Within GGA-PBEsol, CaAs2O6 [C2/m] is found to have a bulk modulus B_0 of 27 GPa. Hf4PdGa [I422] was studied in revTPSS, where its volume per atom equals 19.0 Å³ per atom. In5Ga2P5As2 [R3m] (-1.5% biaxial strain in the (0001) plane) was studied in DFT-LDA, where its calculated bandgap equals 0.00 eV. Within PBEsol+DMFT, HfMo5 [P4/mmm] is found to have a largest local d moment surviving at long times in the paramagnet of 0.092 Bohr magnetons, a largest instantaneous d-shell magnetic moment of 1.756 Bohr magnetons and a quasiparticle mass enhancement of 1.090.